DFT results

(100) RuMoGe4 surface (space group P21/m), slab thickness = 12.6 Å by r2SCAN meta-GGA => density of states within about 0.2 eV of the Fermi level 0.428 states/eV per atom